formula	space group	system	theory	result
t-PtBi2	-	-	DFT-LDA	density of electronic states g(E) within roughly 0.4 eV on either side of the Fermi level 0.413 states/eV per atom
TaSiC2	#156	(0001) in-plane biaxial strain of +2.4%	AM05	density of electronic states g(E) within roughly 0.4 eV on either side of the Fermi level 0.275 states/eV per atom
IrCu3Al8	C222	+2% biaxial strain in the (001) plane	SCAN	density of electronic states g(E) within roughly 0.4 eV on either side of the Fermi level 0.388 states/eV per atom
Mn2PtNi9	#123	-	WC	density of electronic states g(E) within roughly 0.4 eV on either side of the Fermi level 1.252 states/eV per atom; spin polarization near the Fermi level -13.50 %; largest atomic spin magnetic moment 3.066 μ_B
TaMo2ReS8	#25	(010) in-plane biaxial strain of -1%	r²SCAN+D3(BJ)	density of electronic states g(E) within roughly 0.4 eV on either side of the Fermi level 0.379 states/eV per atom; energy relative to the unstrained structure 3.236 meV/atom; direction-averaged in-plane stress σip (positive for tension) -2.728 GPa
TlIn	Fd-3m	-	r²SCAN+rVV10	density of electronic states g(E) within roughly 0.4 eV on either side of the Fermi level 0.508 states/eV per atom
alpha-SnO	-	Cmce symmetry prior to optimization	DFT-LDA	density of electronic states g(E) within roughly 0.4 eV on either side of the Fermi level 0.054 states/eV per atom; polycrystalline shear modulus in the Voigt-Reuss-Hill approximation 28.53 GPa; E_VRH 70.93 GPa; elastic stiffness constant C11 101.7 GPa; elastic stiffness constant C12 86.64 GPa; elastic stiffness constant C13 17.79 GPa
Sn6P3I2Cl	C2/m	at 0.5 GPa	optB88-vdW	density of electronic states g(E) within roughly 0.4 eV on either side of the Fermi level 0.125 states/eV per atom
CrMnV2O7	#5	-	GGA-PBEsol	density of electronic states g(E) within roughly 0.4 eV on either side of the Fermi level 0.255 states/eV per atom; spin polarization near the Fermi level 84.81 %; largest atomic spin magnetic moment 3.650 μ_B
Hf3Ta2S2Se8	#8	(010) in-plane biaxial strain of +1%	PBE+D3(BJ)	density of electronic states g(E) within roughly 0.4 eV on either side of the Fermi level 0.316 states/eV per atom; energy relative to the unstrained structure 1.215 meV/atom; direction-averaged in-plane stress σip (positive for tension) 0.911 GPa
Ta2Cr3NbC6	#47	+0.75% [010] uniaxial strain	DFT-LDA	density of electronic states g(E) within roughly 0.4 eV on either side of the Fermi level 0.692 states/eV per atom; spin polarization near the Fermi level 35.37 %; largest atomic spin magnetic moment 1.621 μ_B
Hf5ZrN6	#187	(11-20) in-plane biaxial strain of -3.6%	r²SCAN	density of electronic states g(E) within roughly 0.4 eV on either side of the Fermi level 0.200 states/eV per atom
Si6CGe5	#156	(0001) in-plane biaxial strain of -1.5%	GGA-PBE	density of electronic states g(E) within roughly 0.4 eV on either side of the Fermi level 0.088 states/eV per atom
delta-MoN	#186	biaxially strained by +2.4% in the (0001) plane, cell otherwise fixed	GGA-PBE	density of electronic states g(E) within roughly 0.4 eV on either side of the Fermi level 0.404 states/eV per atom; direction-averaged in-plane stress σip (positive for tension) 15.02 GPa
CoPt7Si8	#6	-	GGA-PBE	density of electronic states g(E) within roughly 0.4 eV on either side of the Fermi level 0.261 states/eV per atom
WVO4	#13	-	GGA-PBE	density of electronic states g(E) within roughly 0.4 eV on either side of the Fermi level 0.514 states/eV per atom; spin polarization near the Fermi level 68.79 %